{"compound": "hydroxylated monoclinic HfO2(-111), with 2.3 terminal OH and 2.3 bridging OH per nm²", "system": "C atom (in C3H5O2; bonded to 3 H and C) of reacted EtCOOH (split into C3H5O2 (on Hf) and H (on O)), coverage 0.76 per nm²", "method": "r²SCAN ΔSCF on r²SCAN+rVV10 geometries", "remark": "not checked against measurements; other products may be lower", "core-level C 1s binding-energy shift (relative to C bonded to 3 H and C in gaseous EtCOOH) [eV]": -0.62, "initial-state part of the C 1s shift (relative to C bonded to 3 H and C in gaseous EtCOOH) [eV]": 0.44, "final-state (screening) part of the C 1s shift (relative to C bonded to 3 H and C in gaseous EtCOOH) [eV]": -1.06}
{"compound": "α-cristobalite SiO₂(101) surface with 2.4 OSi(CH3)3 and 2.4 OH groups per nm²", "system": "C atom (in a molecule with no bond to the surface; bonded to O and 2 C; one of 2 alike) of intact adsorbed acetylacetone (enol), 0.61 nm⁻² coverage", "method": "PBEsol ΔSCF on r²SCAN+rVV10 geometries", "remark": "not checked against measurements; one of several forms of this termination; at best metastable, as a reacted form is lower", "C 1s binding energy shift vs. gas-phase acetylacetone (reference C bonded to O and 2 C, bond lengths to non-H atoms 1.25, 1.43 and 1.50 Å) [eV]": -0.51}
{"compound": "Al₂O₃ (amorphous, 7.2 surface OH per nm²)", "system": "C atom (bonded to 2 H, C and S) of intact adsorbed EtSH, 0.90 nm⁻² coverage", "method": "r²SCAN ΔSCF on r²SCAN+rVV10 geometries", "remark": "not checked against measurements; one small patch, and a learned potential made the glass; the surface is metastable, as it has a lower form", "core-level C 1s binding-energy shift (relative to C bonded to 2 H, C and S in gaseous EtSH) [eV]": -0.27, "initial-state part of the C 1s shift (relative to C bonded to 2 H, C and S in gaseous EtSH) [eV]": 0.72, "final-state (screening) part of the C 1s shift (relative to C bonded to 2 H, C and S in gaseous EtSH) [eV]": -0.99}
{"compound": "Ru(0001) surface with a 1/4 ML p(2×2) oxygen adlayer in hcp hollow sites", "system": "C atom (bonded to N and 2 C; 2.1 Å above the adsorbate-free surface's top heavy atom) of intact adsorbed benzotriazole, 0.99 nm⁻² coverage", "method": "r²SCAN ΔSCF on r²SCAN+rVV10 geometries", "remark": "not checked against measurements", "core-level C 1s binding-energy shift (relative to C bonded to N and 2 C in gaseous benzotriazole, 1.38, 1.40 and 1.41 Å from its heavy neighbours, after adding the adsorbate-free surface's work function) [eV]": -0.59, "initial-state part of the C 1s shift (relative to C bonded to N and 2 C in gaseous benzotriazole, 1.38, 1.40 and 1.41 Å from its heavy neighbours, after adding the adsorbate-free surface's work function) [eV]": 1.87, "final-state (screening) part of the C 1s shift (relative to C bonded to N and 2 C in gaseous benzotriazole, 1.38, 1.40 and 1.41 Å from its heavy neighbours, after adding the adsorbate-free surface's work function) [eV]": -2.46}